Simulation summary

the gas-phase ligand exchange Ir(acac)3 + BH3 → IrH(acac)2 + BH2OC(CH3)(CHC(CH3)(O)), acac: acetylacetonate | transition-state theory with Eckart tunneling on PBE0-D3(BJ)//ωB97X-D3(BJ) (remark: not checked against measurements) | log₁₀ of the rate coefficient in cm³ molecule⁻¹ s⁻¹ at 100 °C in the high-pressure limit: -16.2 | log₁₀ of the rate coefficient in cm³ molecule⁻¹ s⁻¹ at 200 °C in the high-pressure limit: -15.6 | log₁₀ of the rate coefficient in cm³ molecule⁻¹ s⁻¹ at 300 °C in the high-pressure limit: -15.2 | log₁₀ of the rate coefficient in cm³ molecule⁻¹ s⁻¹ at 400 °C in the high-pressure limit: -14.8
decomposition of adsorbed (CH3)2NNH2 to adsorbed N(CH3)2 and adsorbed NH2 on Mo(110) with 5.3 preadsorbed I atoms per nm², in-plane cell area 1.12 nm² | r2SCAN+rVV10//rev-vdW-DF2 (remark: the same calculation in rev-vdW-DF2 missed its lab check on clean surfaces' barriers; the barrier may be too high, as the path starts above the reactants' lowest state; the layer rearranges into a higher form than its reference, and a lower one may exist; any barrier to entering the layer is left out) | apparent activation energy relative to the gas-phase reactant: -0.25 eV
amorphous Ga-Zn oxide (Ga:Zn = 1:1), O atom (neighbours Ga at 1.86 Å (which has 4 O), Ga at 1.88 Å (4 O), Ga at 1.99 Å (5 O)), defect-free, quenched sample 6, 1 eV broadening, energy scale calibrated to ZnO's measured peak | r2SCAN with half a core hole (remark: such values missed their lab check; a learned potential made the glass) | O K-edge absorption onset at a cross section of 0.25 Mb: 533.04 eV | spectral centroid E_c of the oxygen K-edge absorption in the range 528 to 548 eV: 539.08 eV | O K-edge XAS peak position (only peak): 537.5 eV
IrCl(CO)3 adsorbed on Ir(111) already carrying 5.8 NH adsorbates per square nanometre, in-plane cell area 1.03 nm² | RPBE//rev-vdW-DF2 (remark: the same calculation in rev-vdW-DF2 missed its lab check on clean surfaces; a bond is so stretched that an adsorbate may be little more than its pieces; the layer rearranges into a higher form than its reference, and a lower one may exist) | adsorption energy (negative values indicate binding): -0.94 eV